[DFT-r2SCAN] Cu₃N [Pm3̄m]: (∂Eg/∂T)_V at 300 K = 0.08 meV/K, constant-volume zero-point band-gap renormalisation = 4 meV, electron-phonon renormalization of the band gap at 300 K (fixed lattice) = 24 meV
[DFT-r2SCAN] chalcopyrite CuAlSe₂ [I4̄2d]: implicit (volume expansion) part of the temperature derivative of the energy gap at 300 K = -0.12 meV/K, zero-point lattice expansion (ZPLE) contribution to the band gap ZPR = -28 meV, thermal expansion (TE) correction to the static-lattice bandgap at 300 K = -49 meV